Computed values

Ni3IrS8 in P-3m1, #164
functional: DFT-r2SCAN
net magnetic moment μ: 0.00 μ_B/atom